crystal & space group & case & functional & remark & result \\
\hline
2H-aluminum nitride & - & Ge-for-N substitution, total spin moment of 0 μB in the +5 charge state and 1 μB in the +4 charge state & HSE06 & one charge is never the lowest (negative U); an unsure charge correction; one vibration describes it poorly; such values missed their lab check & Huang–Rhys factor S for relaxation in charge state +5 from the geometry of charge state +4 57; energy of the effective phonon mode at charge +5, 1D configuration coordinate for the +5/+4 transition 30 meV; Huang–Rhys factor S for relaxation in charge state +4 from the geometry of charge state +5 67; energy of the effective phonon mode at charge +4, 1D configuration coordinate for the +5/+4 transition 18 meV \\
α-Al2O3 & R-3c & Ru on Al's site, net spin 2 μB at charge -3 and 1 μB at charge -4, in a metastable form at charge -3 & HSE06 & one charge is never the lowest (negative U); an unsure charge correction; one vibration describes it poorly; from an extrapolated curve; such values missed their lab check & Huang–Rhys factor S for relaxation in charge state -4 from the geometry of charge state -3 49 \\
diamond cubic silicon & Fd$\bar{3}$m & Cl interstitial next to Sb at a substitutional site, spin-polarized, total moment 1 μB at charge state +1 and 0 μB at charge state 0, not the lowest-energy structure but a metastable one at charge state 0 & r2SCAN & one charge is never the lowest (negative U); the pair isn't bound at some charges; one vibration describes it poorly; such values missed their lab check & Huang–Rhys factor S for relaxation in charge state +1 from the geometry of charge state 0 19; energy of the effective phonon mode at charge +1, 1D configuration coordinate for the +1/0 transition 14 meV; energy of the effective phonon mode at charge 0, 1D configuration coordinate for the +1/0 transition 14 meV; spectral width of the emission at T = 0 K (h⁺ capture, initial q = 0) 0.07 eV \\
InGaZnO4 & P2/m & P on O's site, with its cations ordered, on the O site with 3 In + 1 Zn neighbours at a mean 2.12 Å, net spin 0 μB at charge +7 and 1 μB at charge +6, in a metastable form at charge +7 & r2SCAN & it has rearranged away from the named sites; one charge is never the lowest (negative U); an unsure charge correction; one vibration describes it poorly; one charge would lose its carrier to a band; such values missed their lab check & Huang–Rhys factor S for relaxation in charge state +7 from the geometry of charge state +6 87; energy of the effective phonon mode at charge +7, 1D configuration coordinate for the +7/+6 transition 10 meV; energy of the effective phonon mode at charge +6, 1D configuration coordinate for the +7/+6 transition 14 meV \\
rock-salt magnesium oxide & - & P-for-O substitution, total spin moment of 0 μB in the +3 charge state and 1 μB in the +2 charge state & HSE06 & it has rearranged away from the named sites; a lower electronic state was found; one charge is never the lowest (negative U); one vibration describes it poorly; such values missed their lab check & Huang–Rhys factor S for relaxation in charge state +3 from the geometry of charge state +2 66; energy of the effective phonon mode at charge +3, 1D configuration coordinate for the +3/+2 transition 41 meV; Huang–Rhys factor S for relaxation in charge state +2 from the geometry of charge state +3 85; energy of the effective phonon mode at charge +2, 1D configuration coordinate for the +3/+2 transition 31 meV \\
monoclinic HfO2 & P21/c & Se on O's site, on the O site with 4 Hf neighbours at a mean 2.20 Å, net spin 0 μB at charge +6 and 1 μB at charge +5, in a metastable form at charge +6 & HISS & it has rearranged away from the named sites; one charge is never the lowest (negative U); an unsure charge correction; one vibration describes it poorly; such values missed their lab check & Huang–Rhys factor S for relaxation in charge state +6 from the geometry of charge state +5 88; energy of the effective phonon mode at charge +6, 1D configuration coordinate for the +6/+5 transition 24 meV; Huang–Rhys factor S for relaxation in charge state +5 from the geometry of charge state +6 160; energy of the effective phonon mode at charge +5, 1D configuration coordinate for the +6/+5 transition 19 meV \\
β-gallium oxide & - & Te-for-O substitution, at the O site with 4 Ga neighbors (average distance 2.01 Å), spin moment 0 μB in the +6 charge state and 1 μB in the +5 charge state, with the +5 charge state in a metastable structure & HISS & it has rearranged away from the named sites; the same atoms are lower as another defect; one charge is never the lowest (negative U); an unsure charge correction; one vibration describes it poorly; such values missed their lab check & Huang–Rhys factor S for relaxation in charge state +6 from the geometry of charge state +5 40; energy of the effective phonon mode at charge +6, 1D configuration coordinate for the +6/+5 transition 51 meV; energy of the effective phonon mode at charge +5, 1D configuration coordinate for the +6/+5 transition 35 meV \\
4H-silicon carbide & - & H interstitial next to a P-for-Si substitution, Si k-site, spin moment 0 μB at q = +2, 1 μB at q = +1, not the ground-state structure at q = +1 but a metastable one & HSE06 & one charge is never the lowest (negative U); it has rearranged away from the named sites; the pair isn't bound at some charges; one vibration describes it poorly; such values missed their lab check & Huang–Rhys factor S for relaxation in charge state +2 from the geometry of charge state +1 14; energy of the effective phonon mode at charge +2, 1D configuration coordinate for the +2/+1 transition 55 meV; energy of the effective phonon mode at charge +1, 1D configuration coordinate for the +2/+1 transition 60 meV; spectral width of the emission at T = 0 K (h⁺ capture, initial q = +1) 0.33 eV \\
low quartz (silica) & - & Si vacancy, spin-polarized, total moment 1 μB at charge state -1 and 0 μB at charge state -2, not the lowest-energy structure but a metastable one at charge state -2 & DD-r2SCAN & one charge is never the lowest (negative U); one vibration describes it poorly; such values missed their lab check & Huang–Rhys factor S for relaxation in charge state -1 from the geometry of charge state -2 55; energy of the effective phonon mode at charge -1, 1D configuration coordinate for the -1/-2 transition 23 meV; Huang–Rhys factor S for relaxation in charge state -2 from the geometry of charge state -1 51; energy of the effective phonon mode at charge -2, 1D configuration coordinate for the -1/-2 transition 23 meV; PL band width W(0 K) for electron capture by the -1 state 0.50 eV; spectral width of the emission at T = 0 K (h⁺ capture, initial q = -2) 0.49 eV \\
β-silicon nitride & P6$_3$/m & N-on-Si antisite defect, total spin moment of 1 μB in the +2 charge state and 0 μB in the +1 charge state & HSE06 & a lower electronic state was found; one vibration describes it poorly; from an extrapolated curve; such values missed their lab check & Huang–Rhys factor S for relaxation in charge state +2 from the geometry of charge state +1 45 \\
HfSiO4 & I41/amd & vacancy of Hf, net spin 0 μB at charge 0 and 1 μB at charge -1 & r2SCAN & one charge is never the lowest (negative U); one vibration describes it poorly; from an extrapolated curve; such values missed their lab check & Huang–Rhys factor S for relaxation in charge state 0 from the geometry of charge state -1 14 \\
hexagonal gallium nitride & - & native Ga interstitial, total spin moment of 1 μB in the +2 charge state and 0 μB in the +1 charge state & HSE06 & one vibration describes it poorly; such values missed their lab check & Huang–Rhys factor S for relaxation in charge state +2 from the geometry of charge state +1 44; energy of the effective phonon mode at charge +2, 1D configuration coordinate for the +2/+1 transition 20 meV; Huang–Rhys factor S for relaxation in charge state +1 from the geometry of charge state +2 41; energy of the effective phonon mode at charge +1, 1D configuration coordinate for the +2/+1 transition 20 meV; spectral width of the emission at T = 0 K (h⁺ capture, initial q = +1) 0.36 eV \\
bixbyite In2O3 & Ia-3 & S on O's site, net spin 0 μB at charge +6 and 1 μB at charge +5 & r2SCAN & it has rearranged away from the named sites; the same atoms are lower as another defect; one charge is never the lowest (negative U); an unsure charge correction; one vibration describes it poorly; from an extrapolated curve; such values missed their lab check & Huang–Rhys factor S for relaxation in charge state +6 from the geometry of charge state +5 41; Huang–Rhys factor S for relaxation in charge state +5 from the geometry of charge state +6 67 \\
m-zirconia & - & Te-for-O substitution, on O bonded to 4 Zr at 2.21 Å on average, magnetization 0 μB per cell at charge +6 and 1 μB per cell at charge +5 & HISS & it has rearranged away from the named sites; one charge is never the lowest (negative U); an unsure charge correction; one vibration describes it poorly; such values missed their lab check & Huang–Rhys factor S for relaxation in charge state +6 from the geometry of charge state +5 31; energy of the effective phonon mode at charge +6, 1D configuration coordinate for the +6/+5 transition 63 meV; Huang–Rhys factor S for relaxation in charge state +5 from the geometry of charge state +6 56; energy of the effective phonon mode at charge +5, 1D configuration coordinate for the +6/+5 transition 39 meV; PL band width W(0 K) for electron capture by the +6 state 0.44 eV \\
A-type lanthanum oxide & - & Zn-for-La substitution, total spin moment of 3 μB in the +2 charge state and 2 μB in the +1 charge state & r2SCAN & the same atoms are lower as another defect; the spin is unsure; one charge would lose its carrier to a band; one vibration describes it poorly; from an extrapolated curve; such values missed their lab check & Huang–Rhys factor S for relaxation in charge state +2 from the geometry of charge state +1 14 \\